Mo((CH3)3CN)2(N(CH3)2)2 adsorbed on Mo/Si-terminated tetragonal MoSi2(110) / rev-vdW-DF2 (remark: this method missed its lab check) / adsorption energy (negative if bound): -3.18 eV / formation energy (against Mo(s), CH4(g), NH3(g) and H2(g)): 7.34 eV
HfF4/a-SiO2 (dried surface, strained exposed Si, 1.4 free OH nm⁻²), molecular adsorption, coverage 0.69 nm⁻² / HSE06-D3//r2SCAN+rVV10 (remark: the same calculation in r2SCAN+rVV10 missed its lab check; partly dissociated, with a bond stretched by over 18%; one small patch, and a learned potential made the glass; the surface is metastable, as it has a lower form; at best metastable, as a reacted form is lower in r2SCAN+rVV10) / adsorption energy (negative if bound): -2.34 eV
Al(CH3)2F on the Al-terminated (100) surface of RuAl precovered with 13.0 F/nm², A = 1.07 nm² / rev-vdW-DF2 (remark: this method missed its lab check on clean surfaces; the layer rearranges into a higher form than its reference, and a lower one may exist; an adsorbed state may be short-lived) / adsorption energy (negative if bound): 0.35 eV / change in adsorption energy from the clean surface (positive if weaker): 2.26 eV
HCHO adsorbed on monolayer MoS2 (freestanding), molecular adsorption, coverage 0.72 nm⁻² / r2SCAN+rVV10 (remark: not checked against measurements) / adsorption energy (negative if bound): -0.19 eV
O3 adsorbed on bare monoclinic HfO2(001), coverage 0.95 per nm², intact / ωB97M-V//r2SCAN+rVV10 (remark: the surface is metastable, as it has a lower form; at best metastable, as a reacted form is lower in r2SCAN+rVV10; a bond of the surface opens) / adsorption energy (negative if bound): -1.94 eV
CH3NCCH2/Ru(10-11) adsorption system / rev-vdW-DF2 (remark: this method missed its lab check) / adsorption energy (negative if bound): -3.52 eV / formation energy (against CH4(g), NH3(g) and H2(g)): 1.59 eV
HI adsorbed on bare Si(100), with buckled dimers (p(2×2)), coverage 0.85 per nm², intact / r2SCAN+rVV10 (remark: this method missed its lab check; at best metastable, as a reacted form is lower in r2SCAN+rVV10) / adsorption energy (negative if bound): -0.24 eV
AlH2F on the mixed aluminum/rhodium-terminated RhAl (110) surface / RPBE//rev-vdW-DF2 (remark: the same calculation in rev-vdW-DF2 missed its lab check) / adsorption energy (negative if bound): -2.58 eV / formation energy (against Al(s), HF(g) and H2(g)): -3.00 eV
SiCl3N(C(CH3)(NCH3))(CH3) adsorbate on Co–Si-terminated CoSi(100) / rev-vdW-DF2 (remark: this method missed its lab check; a lower, chelated state may have been missed) / adsorption energy (negative if bound): -1.27 eV / formation energy (against CH4(g), NH3(g), SiH4(g), HCl(g) and H2(g)): 0.19 eV
Al(CH3)3 adsorbed on Mo(110) precovered with 7.1 CH3 per nm², 1.12 nm² cell / optB88-vdW//rev-vdW-DF2 (remark: the same calculation in rev-vdW-DF2 missed its lab check on clean surfaces) / adsorption energy (negative if bound): -0.67 eV
SiCl2/W(110) adsorption system / r2SCAN+rVV10//rev-vdW-DF2 (remark: the same calculation in rev-vdW-DF2 missed its lab check; some starts fell apart, so it may be short-lived) / adsorption energy (negative if bound): -3.59 eV / formation energy (against HCl(g), SiH4(g) and H2(g)): -3.51 eV
TiCl4 adsorbed on bare monoclinic ZrO2(001), coverage 0.93 per nm², intact / RPBE-D3//r2SCAN+rVV10 (remark: not checked against measurements; the surface is metastable, as it has a lower form; at best metastable, as a reacted form is lower in r2SCAN+rVV10) / adsorption energy (negative if bound): -2.06 eV